According to r2SCAN+D3(BJ), SiS2 (P21/c) has a ΔHf of -0.8 eV/atom. Measurements on SiS2 (Ibam) find a formation enthalpy of -250.6 kJ/mol (298 K).
According to MEAM (force field), the (100) face of MnCr5 (C2/m) (12.6 Å thick layer) has a surface formation energy of 2.3 J m-2.
According to optB88-vdW, the (100) face of Nb2HfN (P4/nmm) (9.7 Å thick layer) has an electron work function of 3.8 eV.
At the HSE06 level, the (100) face of In4RhIr3 (I4/mmm) (11.4 Å thick layer) shows an electronic density of states near the Fermi level (within about 0.2 eV) of 0.280 states/eV per atom.
According to r2SCAN+SOC, the (100) face of Ga3NAsSb (Imm2) (11.2 Å thick layer) (remark: doubtful) has an electron work function of 4.6 eV.
According to HSE06, Ba2LaRhO6 (Fm-3m) has a maximum local spin moment of 1.195 Bohr magnetons.
At the N12 level, Mo_Ti in ordered Hf0.5Ti0.5Mn2 (F-43m) (1/4 substitution) shows an electronic density of states near the Fermi level (within about 0.4 eV) of 1.344 states/eV per atom, an electron spin polarization in an energy window around EF of 15.18 %, a total spin moment per cell of 9.92 Bohr magnetons and a maximum local spin moment of 0.786 Bohr magnetons.
At the GGA-PBEsol level, LiK5SbAs (R3m) shows a bulk modulus B of 15 GPa.
According to GW (G₀W₀@r2SCAN), Se substituting for S (site 3 of 5) in MgPb2Sn2S5 (R3m) (1 in 15) has a calculated width of the largest electronic gap close to EF of 0.246 eV and a calculated HOMO-LUMO gap of 0.246 eV.
At the GGA-PBEsol level, CdNa2Cl4 (Cmmm) shows an atomic volume of 25 A^3/atom.
According to GGA-PBEsol, ordered AlP0.5As0.5 (R-3m) has an elastic stiffness constant C33 of 148.1 GPa, an elastic stiffness constant C44 of 59.35 GPa and a Poisson's ratio (Voigt–Reuss–Hill average) of 0.280.
At the r²SCAN level, a (110)-oriented film of AgAuSc (≈7 Å thick, Ag → Cu substitution at the outermost Ag sites) shows an electron work function of 4.0 eV.
At the LDA level, V_O[0] (site 4 of 6) in Sn2CdMg3O6 (Pm) (24-atom cell, chemical potentials of the pure elements) (remark: doubtful: it includes the strain energy of another functional's geometry) shows a formation energy E_f of 5.3 eV.
At the r²SCAN level, the (010) face of RhNb (P2_1/m) (13.6 Å thick layer) shows a surface formation energy of 2.4 J m-2.
At the r²SCAN level, the (001) face of BeRbI3 (C2/m) (18.0 Å thick layer) shows a calculated bandgap of 4.7 eV.
According to r²SCAN, Hf_Nb in NiRu2Nb (P4/mmm) (1/8 substitution) has a length of lattice vector a of 3.837 Å, a c-axis lattice parameter of 3.739 Å, a mean dopant-site bond length (CN = 12) of 2.722 Å and a per-atom volume change ΔV/V0 of 0.543 %.